First-principles data

RbV2S2O [P4/mmm], on the lattice of CsV2S2O
functional: r2SCAN
density of states N(E) averaged over approximately EF ± 0.4 eV: 0.302 states/eV per atom
isotropic shear modulus μ (Hill approximation): 31.56 GPa
Hill-averaged Young's modulus: 77.71 GPa
maximum site-projected spin moment: 1.744 μB
ν_VRH: 0.231
longitudinal acoustic velocity (polycrystalline average): 4.923 km/s

TaWMo₂Co₁₂ [P6̄m2, hexagonal], under biaxial strain of +2% in the (0001) plane, other dimensions fixed
functional: r2SCAN
density of states N(E) averaged over approximately EF ± 0.4 eV: 0.701 states/eV per atom
spin polarization near EF: -7.22 %
maximum site-projected spin moment: 0.805 μB
total energy per atom referenced to zero strain: 17.27 meV per atom
average in-plane stress (tensile positive): 11.67 GPa

Pb5Ge6C [Pm]
functional: PBEsol
density of states N(E) averaged over approximately EF ± 0.4 eV: 0.403 states/eV per atom

Zn₂SnAs₃ [Cc, monoclinic]
functional: LDA
density of states N(E) averaged over approximately EF ± 0.4 eV: 0.391 states/eV per atom

TaW₃S₄Se₄ [Imm2, orthorhombic], under biaxial strain of -2.4% in the (010) plane, other dimensions fixed
functional: HISS
density of states N(E) averaged over approximately EF ± 0.4 eV: 0.229 states/eV per atom

Ag₂ZnAsSeS₃ [P1, triclinic]
functional: MGGAC
density of states N(E) averaged over approximately EF ± 0.4 eV: 0.290 states/eV per atom

CdGd3O [R-3m], -3% uniaxial strain along [0001]
functional: PBEsol
remark: doubtful: the average over energy may be far from the value at the Fermi level itself, and can even change the other way
density of states N(E) averaged over approximately EF ± 0.4 eV: 1.082 states/eV per atom

Zr₃In₂S₆ [C2/m, monoclinic], (010)-plane biaxial strain: -2.25%
functional: PBEsol
density of states N(E) averaged over approximately EF ± 0.4 eV: 0.345 states/eV per atom
total energy per atom referenced to zero strain: 7.567 meV per atom
average in-plane stress (tensile positive): -2.412 GPa

Zn₄Ga₂N [I4₁/amd, tetragonal]
functional: r2SCAN
density of states N(E) averaged over approximately EF ± 0.4 eV: 0.217 states/eV per atom

MgZn₂Se₃ [P3̄m1, trigonal]
functional: PBEsol
density of states N(E) averaged over approximately EF ± 0.4 eV: 0.272 states/eV per atom

PtNi₃S₆ [R3̄, rhombohedral], R3̄-type order, 12% pairs of dissimilar atoms
functional: HSE06
density of states N(E) averaged over approximately EF ± 0.4 eV: 0.438 states/eV per atom

Nb₃Ru₅Ni₄ [Pmmm, orthorhombic]
functional: PBEsol
density of states N(E) averaged over approximately EF ± 0.4 eV: 0.838 states/eV per atom
isotropic shear modulus μ (Hill approximation): 130.2 GPa
Hill-averaged Young's modulus: 336.1 GPa
ν_VRH: 0.291
longitudinal acoustic velocity (polycrystalline average): 6.438 km/s
isotropic aggregate VS: 3.497 km/s

MnNi2Zn [R-3m]
functional: SOGGA11
remark: not the ground state
density of states N(E) averaged over approximately EF ± 0.4 eV: 0.762 states/eV per atom
maximum site-projected spin moment: 3.234 μB

TaSn4S7Se3 [P3m1]
functional: vdW-DF
density of states N(E) averaged over approximately EF ± 0.4 eV: 0.178 states/eV per atom

PdIr₆Sn₄ [P3m1, trigonal]
functional: PBEsol
density of states N(E) averaged over approximately EF ± 0.4 eV: 0.664 states/eV per atom

CsCuF3 [P4/mbm]
functional: LDA
density of states N(E) averaged over approximately EF ± 0.4 eV: 0.241 states/eV per atom
maximum site-projected spin moment: 0.000 μB

Y₂FeC [Immm, orthorhombic], magnetic moments reversed on every other (001) plane
functional: LDA
density of states N(E) averaged over approximately EF ± 0.4 eV: 0.923 states/eV per atom
maximum site-projected spin moment: 0.407 μB

Fe₂Ni₉Pb [P4/mmm, tetragonal]
functional: r2SCAN+rVV10
density of states N(E) averaged over approximately EF ± 0.4 eV: 0.565 states/eV per atom
spin polarization near EF: -48.30 %
maximum site-projected spin moment: 3.236 μB

La₆BiSe₈ [Fm3̄m, cubic]
functional: WC
density of states N(E) averaged over approximately EF ± 0.4 eV: 0.542 states/eV per atom

Zr₈Co₆PdPt [P2/m, monoclinic]
functional: TM
density of states N(E) averaged over approximately EF ± 0.4 eV: 0.892 states/eV per atom
spin polarization near EF: 18.31 %
maximum site-projected spin moment: 1.367 μB

NiSn₄ [P3₁21, trigonal]
functional: BEEF-vdW
density of states N(E) averaged over approximately EF ± 0.4 eV: 0.449 states/eV per atom

ordered Ga₂.₅Al₀.₅NSb₂ [P3m1, trigonal]
functional: rSCAN
density of states N(E) averaged over approximately EF ± 0.4 eV: 0.132 states/eV per atom

VNiAs [Pnma, orthorhombic], +3% uniaxial deformation along [100]
functional: PBEsol
density of states N(E) averaged over approximately EF ± 0.4 eV: 0.819 states/eV per atom
total energy per atom referenced to zero strain: 4.815 meV per atom
longitudinal stress in uniaxial tension (+) or compression (−): 4.313 GPa

Hf₄NbSe₅Te₅ [P3m1, trigonal]
functional: r2SCAN+rVV10
density of states N(E) averaged over approximately EF ± 0.4 eV: 0.291 states/eV per atom